Relaxed structures from a DFT study of Ti substituting for Al at the coincidence interface of Al3Sc(111) with N-terminated WC-type TaN(0001)

They can include metastable forms and reference structures, such as a clean host or a free molecule. Learned potentials proposed many of the starting structures, and made any amorphous part.

A slab (Al53N48Sc18Ta36Ti), relaxed in r2SCAN with the first 36 atoms held:
156
Lattice="8.6688 5.0049 0 -8.6688 5.0049 0 0 0 34.59" pbc="T T F"
Ta 0 1.662 13.432
Ta -7.229 4.173 13.432
Ta -4.33 4.173 13.432
Ta -1.45 4.173 13.432
Ta 1.45 4.173 13.432
Ta 4.33 4.173 13.432
Ta 7.229 4.173 13.432
Ta -5.779 6.672 13.426
Ta -2.89 6.667 13.432
Ta 0 6.672 13.426
Ta 2.89 6.667 13.432
Ta 5.779 6.672 13.426
N -5.779 3.336 14.796
N 0 3.336 14.796
N 5.779 3.336 14.796
N -1.489 0.859 14.867
N 1.489 0.859 14.867
N -2.89 3.285 14.867
N 2.89 3.285 14.867
N -4.378 5.864 14.867
N -1.401 5.864 14.867
N 1.401 5.864 14.867
N 4.379 5.864 14.867
N 0 8.29 14.867
Al -4.363 2.518 16.003
Al -1.417 2.518 16.003
Al 1.417 2.518 16.003
Al 4.362 2.518 16.003
Al -5.779 4.972 16.003
Al 0 4.972 16.003
Al 5.779 4.972 16.003
Al -1.473 7.523 16.003
Al 1.473 7.523 16.003
Sc 0 -0.001 16.244
Sc -2.89 5.004 16.244
Sc 2.89 5.004 16.244
N -1.448 0.842 6.5
N 1.441 0.842 6.499
N -5.783 3.344 6.499
N -2.893 3.344 6.499
N -0.004 3.344 6.499
N 2.886 3.344 6.499
N 5.776 3.344 6.499
N -4.338 5.847 6.5
N -1.448 5.847 6.499
N 1.441 5.847 6.5
N 4.331 5.847 6.499
N -0.004 8.348 6.499
Ta -2.889 1.667 7.559
Ta 0.001 1.667 7.557
Ta -7.223 4.169 7.557
Ta -4.333 4.169 7.557
Ta -1.444 4.169 7.557
Ta 1.446 4.169 7.557
Ta 4.335 4.169 7.557
Ta -5.778 6.672 7.559
Ta -2.889 6.672 7.557
Ta 0.001 6.672 7.559
Ta 2.891 6.672 7.557
Ta -1.444 9.174 7.557
N -2.889 3.334 9.134
N 0.001 3.334 9.134
N 2.891 3.335 9.134
N -7.223 5.837 9.134
N -4.333 5.837 9.134
N -1.444 5.837 9.134
N 1.446 5.837 9.135
N 4.335 5.837 9.134
N 7.225 5.837 9.135
N -2.889 8.339 9.134
N 0.001 8.339 9.134
N 2.891 8.339 9.134
Ta -2.89 1.667 10.534
Ta 0 1.668 10.534
Ta 2.89 1.667 10.534
Ta -7.224 4.17 10.534
Ta -4.334 4.17 10.534
Ta -1.445 4.17 10.534
Ta 1.445 4.17 10.534
Ta 4.335 4.17 10.534
Ta 7.224 4.17 10.534
Ta -2.889 6.673 10.534
Ta 0 6.672 10.535
Ta 2.89 6.673 10.534
N -1.442 0.832 11.995
N -5.779 3.336 11.99
N -2.89 3.338 11.995
N 0 3.336 11.99
N 2.89 3.338 11.996
N -7.226 5.837 11.995
N -4.332 5.837 11.995
N -1.447 5.837 11.995
N 1.448 5.837 11.995
N 4.332 5.837 11.995
N -2.889 8.341 11.99
N 0 8.343 11.995
Sc -0.001 3.336 18.419
Sc 5.778 3.338 18.413
Sc 2.887 8.341 18.415
Al -1.473 0.852 18.526
Al 1.468 0.85 18.526
Al -2.893 3.305 18.525
Al 2.887 3.304 18.524
Al -4.36 5.855 18.529
Al -1.423 5.855 18.529
Al 1.417 5.855 18.527
Al 4.356 5.855 18.529
Al -0.003 8.311 18.526
Sc -2.893 1.673 20.868
Al -0.004 1.678 20.863
Sc 2.885 1.671 20.866
Al -7.219 4.17 20.86
Al -4.343 4.17 20.859
Al -1.443 4.17 20.864
Al 1.435 4.169 20.862
Al 4.338 4.167 20.859
Al 7.216 4.169 20.861
Al -2.893 6.683 20.861
Sc -0.004 6.674 20.87
Al 2.889 6.682 20.863
Al -4.338 2.512 23.232
Al -1.449 2.511 23.239
Al 1.433 2.51 23.227
Al 4.335 2.511 23.228
Al -5.784 5.003 23.231
Sc -2.899 5.013 23.238
Al -0.009 5.008 23.242
Sc 2.889 5.013 23.234
Al 5.778 5 23.229
Sc 8.663 5.003 23.234
Al -1.453 7.507 23.233
Al 1.45 7.512 23.227
Sc -5.783 3.343 25.565
Sc 0.004 3.336 25.573
Sc 5.774 3.341 25.562
Al 2.896 3.374 25.634
Al -7.251 5.82 25.636
Al -4.317 5.83 25.635
Al 1.473 5.832 25.623
Al 4.321 5.837 25.623
Al 7.244 5.824 25.62
Al -0.005 8.358 25.622
Al -2.872 3.391 25.68
Al -1.48 5.8 25.682
Sc 2.885 1.672 27.928
Sc 0.013 6.687 27.937
Sc 5.775 6.662 27.935
Al -0.025 1.619 28.057
Ti -1.402 4.149 28.106
Al -7.237 4.207 28.067
Al -4.293 4.17 28.07
Al 1.476 4.222 28.059
Al 4.297 4.167 28.066
Al -2.869 6.646 28.069
Al 2.905 6.658 28.051
Al -1.422 9.174 28.05

A slab (Al53N48Sc18Ta36Ti, net moment 2.1 μB), relaxed in r2SCAN with the first 36 atoms held:
156
Lattice="8.6688 5.0049 0 -8.6688 5.0049 0 0 0 34.59" pbc="T T F"
Ta 0 1.662 13.432
Ta -7.229 4.173 13.432
Ta -4.33 4.173 13.432
Ta -1.45 4.173 13.432
Ta 1.45 4.173 13.432
Ta 4.33 4.173 13.432
Ta 7.229 4.173 13.432
Ta -5.779 6.672 13.426
Ta -2.89 6.667 13.432
Ta 0 6.672 13.426
Ta 2.89 6.667 13.432
Ta 5.779 6.672 13.426
N -5.779 3.336 14.796
N 0 3.336 14.796
N 5.779 3.336 14.796
N -1.489 0.859 14.867
N 1.489 0.859 14.867
N -2.89 3.285 14.867
N 2.89 3.285 14.867
N -4.378 5.864 14.867
N -1.401 5.864 14.867
N 1.401 5.864 14.867
N 4.379 5.864 14.867
N 0 8.29 14.867
Al -4.363 2.518 16.003
Al -1.417 2.518 16.003
Al 1.417 2.518 16.003
Al 4.362 2.518 16.003
Al -5.779 4.972 16.003
Al 0 4.972 16.003
Al 5.779 4.972 16.003
Al -1.473 7.523 16.003
Al 1.473 7.523 16.003
Sc 0 -0.001 16.244
Sc -2.89 5.004 16.244
Sc 2.89 5.004 16.244
N -1.448 0.842 6.5
N 1.442 0.842 6.5
N -5.783 3.344 6.499
N -2.893 3.344 6.5
N -0.003 3.344 6.499
N 2.886 3.344 6.5
N 5.776 3.344 6.499
N -4.338 5.847 6.5
N -1.448 5.847 6.499
N 1.441 5.847 6.5
N 4.331 5.847 6.5
N -0.003 8.349 6.499
Ta -2.889 1.667 7.559
Ta 0.001 1.667 7.557
Ta -7.223 4.169 7.557
Ta -4.333 4.169 7.557
Ta -1.444 4.169 7.557
Ta 1.446 4.169 7.557
Ta 4.335 4.169 7.557
Ta -5.778 6.672 7.559
Ta -2.889 6.672 7.557
Ta 0.001 6.672 7.559
Ta 2.891 6.672 7.557
Ta -1.444 9.174 7.557
N -2.889 3.334 9.135
N 0.001 3.334 9.134
N 2.891 3.334 9.135
N -7.223 5.837 9.135
N -4.333 5.837 9.135
N -1.444 5.837 9.135
N 1.446 5.837 9.135
N 4.335 5.837 9.135
N 7.225 5.837 9.135
N -2.889 8.339 9.134
N 0.001 8.339 9.135
N 2.891 8.339 9.134
Ta -2.89 1.667 10.535
Ta 0 1.668 10.534
Ta 2.89 1.667 10.535
Ta -7.224 4.17 10.534
Ta -4.334 4.17 10.534
Ta -1.445 4.17 10.534
Ta 1.445 4.17 10.534
Ta 4.335 4.17 10.534
Ta 7.224 4.17 10.534
Ta -2.889 6.673 10.534
Ta 0 6.672 10.535
Ta 2.89 6.673 10.534
N -1.442 0.832 11.995
N -5.779 3.336 11.99
N -2.889 3.338 11.995
N 0 3.336 11.99
N 2.89 3.338 11.996
N -7.226 5.837 11.996
N -4.332 5.837 11.995
N -1.447 5.837 11.996
N 1.448 5.837 11.996
N 4.332 5.837 11.995
N -2.889 8.341 11.99
N 0 8.343 11.996
Sc -5.78 3.339 18.418
Sc -0.001 3.336 18.414
Sc -2.893 8.338 18.418
Al 1.468 0.852 18.525
Al -2.891 3.301 18.524
Al 2.886 3.303 18.524
Al -4.36 5.854 18.529
Al -1.418 5.855 18.528
Al 1.421 5.855 18.53
Al 4.359 5.856 18.527
Al 7.198 5.853 18.53
Al -0.003 8.308 18.525
Al -0.005 1.68 20.864
Sc 2.881 1.673 20.865
Al -7.219 4.173 20.864
Al -4.349 4.17 20.868
Al -1.438 4.167 20.855
Al 1.435 4.169 20.863
Al 4.334 4.163 20.863
Al 7.216 4.169 20.858
Al -2.897 6.686 20.869
Sc -0.001 6.679 20.869
Al 2.887 6.682 20.859
Sc 5.773 6.67 20.87
Al -4.337 2.511 23.231
Al -1.438 2.503 23.236
Al 1.437 2.506 23.237
Sc -2.874 4.997 23.222
Al 0.005 5 23.24
Sc 2.886 5.018 23.233
Al 5.772 4.993 23.226
Sc 8.657 5.005 23.233
Al -1.451 7.505 23.233
Al 1.455 7.522 23.223
Al -5.771 5.025 23.274
Al -4.346 7.49 23.271
Al -1.405 0.828 25.63
Sc 0.001 3.337 25.587
Al 2.9 3.336 25.642
Al -2.898 3.383 25.636
Sc 5.8 3.365 25.578
Al -7.217 5.834 25.644
Al -1.487 5.827 25.636
Al 1.472 5.808 25.63
Al 4.308 5.822 25.636
Sc 2.875 8.312 25.578
Al 0.002 8.374 25.631
Ti -4.335 5.841 25.683
Sc 5.794 6.649 27.919
Sc 0.031 6.678 27.917
Sc 2.881 1.676 28.012
Al -2.838 6.639 28.047
Al -0.015 1.605 28.068
Al -4.279 4.147 28.052
Al -7.247 4.191 28.1
Al -1.468 4.186 28.07
Al 1.498 4.22 28.066
Al 4.307 4.185 28.093
Al 2.917 6.657 28.088
Al -1.415 9.163 28.087
